Simulation summary

- PrTmS3 [P2_1/m, no. 11]: r²SCAN enthalpy of formation -2.4 eV atom⁻¹
- Rb2LiVTe4 [Fddd, no. 70]: r2SCAN+rVV10 occupation n_5p per Te atom 4.7, centre of gravity of the occupied Te 5p states with respect to the top of the valence band -1.78 eV
- NbRhGe [P-6m2]: r²SCAN ħω_p (intraband, unscreened) 3.15 eV, minimum Drude plasma frequency over polarization directions 2.61 eV, first (lowest) plasmon energy 21.43 eV, solar absorptance at zero transmittance 43 %, visible transmittance T_vis at a film thickness of 10 nm 12 %, hyperbolic bandwidth 0.00 eV
- TaNiRhZn [F-43m, no. 216]: r²SCAN reflectance at 450 nm 54 %, reflectance at 550 nm 50 %, reflectance at 633 nm 49 %, reflectance at 650 nm 49 %
- Cs3Li2PuBr8 [P-3m1]: r2SCAN+U zz component of the Li electric-field-gradient tensor in its principal axis system -0.175 ×10²¹ V/m², asymmetry parameter of the electric field gradient at Li 0.04, Li quadrupolar coupling constant C_Q (absolute value) 0.170 MHz, highest NQR transition frequency for Li 0.085 MHz
- MgPt3O8 [R-3m, no. 166]: r2SCAN+rVV10 V/N 12 Å³/atom
- BeGaVO4 [Cmcm]: r2SCAN+U electron effective mass for density of states calculations 8.1 m_0, effective density of states in the conduction band at room temperature 5.8e+20 cm^-3, CB1–CB2 separation within the CBM spin channel 0.00 eV, m_h 5.2 m_0, hole DOS mass m_dh 8.1 m_0, hole effective density of states (Nv) at room temperature 5.8e+20 cm^-3
- TmNi2Si2 [I4/mmm, no. 139]: r²SCAN ρ × λ (worst axis) 11.6 ×10⁻¹⁶ Ω m²
- Sr2Bi2Se5 [P-3m1]: HSE computed E_g 1.2 eV
- Ho3GaS6 [Cmc21]: r²SCAN elastic tensor component C44 26.4 GPa, elastic tensor component C55 28.7 GPa, elastic tensor component C66 26.1 GPa
- C11H14Cl3NO3 [P2_1, no. 4]: r2SCAN+rVV10 E_above_hull 234 meV atom⁻¹, E_coh 4.54 eV atom⁻¹, mass density 1.49 g/cm³
- Pd2Au3Bi2 [P-1, no. 2]: r²SCAN elastic tensor component C11 128 GPa, elastic tensor component C12 84.5 GPa, elastic tensor component C13 103 GPa, elastic tensor component C22 106 GPa, elastic tensor component C23 85.2 GPa, elastic tensor component C33 134 GPa
- La2RuAu3Al4 [P-4m2]: r²SCAN elastic tensor component C11 181 GPa, elastic tensor component C12 71.9 GPa, elastic tensor component C13 82.1 GPa, elastic tensor component C33 152 GPa, elastic tensor component C44 55.8 GPa, elastic tensor component C66 51.1 GPa
- La3N2Se [Cmcm, no. 63]: r²SCAN ⟨q_Bader⟩(La) 1.66 e, ⟨q_Bader⟩(N) -1.74 e, ⟨q_Bader⟩(Se) -1.48 e
- TaV2Sn [P4/mmm, no. 123]: r²SCAN maximum spin moment within an atomic sphere 1.67 Bohr magnetons
- SrSn4Se6 [P1, no. 1]: r2SCAN+rVV10 shear modulus μ 12.6 GPa, E 32.2 GPa, Poisson ratio 0.27, mass density 5.28 g/cm³, bulk modulus 22.1 GPa, universal anisotropic index 2.4
- Mn2VGa [Fm-3m, no. 225]: r²SCAN real part ε_1 of the complex permittivity for 633 nm light 4.1, ε″(633 nm) 17
- C2H12Fe2N2O10P2 [P21/c]: r2SCAN+U+rVV10 electron effective mass for density of states calculations 26 m_0, effective density of states in the conduction band at room temperature 3.4e+21 cm^-3, CB1–CB2 separation within the CBM spin channel 0.00 eV, m_h 8.7 m_0, in-plane effective mass of holes 6.7 m_0, hole DOS mass m_dh 7.5 m_0
- Al2C [P-3m1, no. 164]: r²SCAN Drude plasma energy ħΩ_p 4.41 eV, RMS Fermi velocity 8.24 ×10⁵ m/s, product of resistivity and mean free path 22.3 ×10⁻¹⁶ Ω m², minimum plasma energy ħω_p 4.27 eV, ħω_p (max) 4.66 eV, ρλ product along the best axis 17.0 ×10⁻¹⁶ Ω m²
- CaCu3Al2 [Cmcm, no. 63]: r²SCAN Al quadrupolar coupling constant C_Q (absolute value) 3.57 MHz, highest NQR transition frequency for Al 0.990 MHz
- MgAgZnAl2 [I4mm, no. 107]: r²SCAN PDOS(E_F) of silver 4d orbitals per eV per atom of Ag 0.063, PDOS(E_F) of zinc 3d orbitals per eV per atom of Zn 0.015, PDOS(E_F) of aluminum 3p orbitals per eV per atom of Al 0.54
- RaLaMgRuO6 [I-4, no. 82]: HSE computed E_g 2.5 eV
- TiTaMo6 [P4/mmm, no. 123]: r²SCAN elastic tensor component C11 363 GPa, elastic tensor component C12 214 GPa, elastic tensor component C13 155 GPa, elastic tensor component C33 424 GPa, elastic tensor component C44 73.3 GPa, elastic tensor component C66 134 GPa
- KAu5 [P6/mmm]: r²SCAN occupation n_3p per K atom 6.0, barycentre of the filled part of the K 3p band referenced to the Fermi energy -14.36 eV, occupation n_5d per Au atom 9.8, barycentre of the filled part of the Au 5d band referenced to the Fermi energy -4.30 eV